Calculated properties

[r2SCAN+rVV10] Mg2GaSbN4 (Pc), (230) facet: specific surface energy = 1.8 J/m2
[r2SCAN] ScNb2C3 (Pnma): ρ = 6.42 g/cc, signed distance to the hull of all other phases (positive above) = 0 meV/atom, cohesion energy = 7.36 eV per atom, density of states at the Fermi level = 0.24 per eV per atom